compound	space group	system	theory	remark	result
aragonite (CaCO3)	-	F_{O}, 4c site at fractional coordinates (0.1, 0.25, 0.58), growth optimized for forming this defect	r2SCAN with HSE06 band edges	further charges may be stable	defect formation energy at the valence band maximum (q = +1) -0.97 eV
triclinic WO3	P-1	Co on W's site, site 2i at 0.25 0.53 0.72, in the growth that favours it most	r2SCAN with HSE06 band edges	-	defect formation energy at the valence band maximum (q = +2) 2.01 eV; defect formation energy at the valence band maximum (q = 0) 4.34 eV; defect formation energy at the valence band maximum (q = -1) 6.25 eV; defect formation energy at the valence band maximum (q = -2) 7.78 eV
Na4PbO4	P-1, triclinic	Al_{Pb}, under the most favorable growth conditions for the defect	r2SCAN with HSE06 band edges	-	defect formation energy at the valence band maximum (q = 0) 0.68 eV
KScO2	R-3m, rhombohedral	C_{O}, under the most favorable growth conditions for the defect	r2SCAN with HSE06 band edges	further charges may be stable	defect formation energy at the valence band maximum (q = +3) -2.59 eV; defect formation energy at the valence band maximum (q = +2) 0.12 eV
α-TiNI	Pmmn	Te on I's site, in equilibrium with the phases into which the crystal would decompose	r2SCAN+rVV10 with HSE06 band edges	-	defect formation energy at the valence band maximum (q = +3) 1.00 eV
HfZrO4	P-1	Al on Hf's site, in the growth that favours it most	r2SCAN with HSE06 band edges	-	defect formation energy at the valence band maximum (q = +1) 1.64 eV; defect formation energy at the valence band maximum (q = 0) 2.68 eV; defect formation energy at the valence band maximum (q = -1) 3.79 eV
MgSe2O5	Pbcn, orthorhombic	vanadium-on-Mg substitution, under the most favorable growth conditions for the defect	r2SCAN with HSE06 band edges	-	defect formation energy at the valence band maximum (q = +3) -1.73 eV; defect formation energy at the valence band maximum (q = +2) -1.76 eV; defect formation energy at the valence band maximum (q = +1) -0.82 eV; defect formation energy at the valence band maximum (q = 0) 1.91 eV; defect formation energy at the valence band maximum (q = -1) 5.63 eV; defect formation energy at the valence band maximum (q = -2) 8.73 eV
Ca2ZrO4	Pbam	Co on Zr's site, in the growth that favours it most	r2SCAN with HSE06 band edges	further charges may be stable	defect formation energy at the valence band maximum (q = +3) 0.23 eV; defect formation energy at the valence band maximum (q = +1) 0.17 eV
antiperovskite Mg3BiN	-	Bi_{i}, under the most favorable growth conditions for the defect	r2SCAN with HSE06 band edges	further charges may be stable	defect formation energy at the valence band maximum (q = 0) 6.70 eV; defect formation energy at the valence band maximum (q = -1) 7.28 eV
AgSbF6	Ia-3, cubic	O_{F}, under the most favorable growth conditions for the defect	r2SCAN with HSE06 band edges	further charges may be stable	defect formation energy at the valence band maximum (q = 0) 1.10 eV
ZnAlON	Pmc21, orthorhombic	N_{O}, at the chemical potentials of the host's decomposition phases	r2SCAN with HSE06 band edges	-	defect formation energy at the valence band maximum (q = 0) 1.54 eV; defect formation energy at the valence band maximum (q = -1) 2.73 eV
orthorhombic MgSiO3 perovskite	-	Al_{Si}, under the most favorable growth conditions for the defect	r2SCAN with HSE06 band edges	further charges may be stable	defect formation energy at the valence band maximum (q = 0) 1.03 eV